cubic In4AsN3 [Pm-3m] by DFT (PBEsol) → density 7.817 g/cm³, mean distance to the nearest neighbour 2.483 Å, lattice constant a 4.965 Å, mean distance from N to its 6 nearest neighbours 2.483 Å, mean distance from As to its 6 nearest neighbours 2.483 Å
trigonal Hf3SnSe8 [P-3m1] by PBE+D3(BJ) → density 7.164 g/cm³, mean distance to the nearest neighbour 2.680 Å, lattice constant a 7.536 Å, lattice constant c 6.061 Å, mean distance from Sn to its 6 nearest neighbours 2.733 Å, mean distance from Hf to its 6 nearest neighbours 2.677 Å